Si<sub>4</sub>O<sub>5</sub>N<sub>2</sub> in the amorphous state, one He atom, most stable site in a single supercell, center 2.78 Å from the nearest unperturbed host atom, shortest guest–host distance d(He–O) = 2.80 Å, static / r2SCAN+rVV10 (remark: a learned potential made the glass) / Bader effective charge of helium: -0.01 e / maximum atomic displacement of the glass: 0.02 Å / deformation energy of the glass: 0.00 eV